DFT results

## InGaZnO$_4$ in a low-density amorphous state at 5.24 g/cm³, Ga atom (bonded to 4 O; 2.48 Å from the defect) at interstitial H (charge +1; as a hydroxyl; nearest metals Ga at 2.5 Å, Zn at 2.5 Å, Zn at 2.9 Å, In at 3.1 Å and In at 3.4 Å)
r²SCAN results
remark: such values missed their lab check; a learned potential made the glass
⁷¹Ga quadrupolar coupling constant C_Q: -15.2 MHz
quadrupolar asymmetry parameter η$_Q$: 0.49

## dried amorphous SiO$_2$ substrate with exposed, strained silicon sites and 1.4 × 10¹⁴ free OH groups per cm², C atom (in C6H15O3Si; bonded to 2 H, O and C; one of 3 alike) of reacted Si(OEt)4 (split into C6H15O3Si (on O) and C2H5O (on Si)), adsorbed at a surface density of 0.69 × 10¹⁴ per cm²
PBEsol ΔSCF on r2SCAN+rVV10 geometries results
remark: its lab check passed, but had no case like this; one small patch, and a learned potential made the glass; the surface is metastable, as it has a lower form; other products may be lower
C 1s XPS binding energy referred to the vacuum level of the surface before adsorption and calibrated to a single measured peak: 292.28 eV